Computed values

With r²SCAN, we obtain for Bi₂O₅Ti (#63) an electrons per atom (filled shells, O 2p) of 5.0 and a band centre from the valence band top (filled shells, O 2p) of -2.79 eV.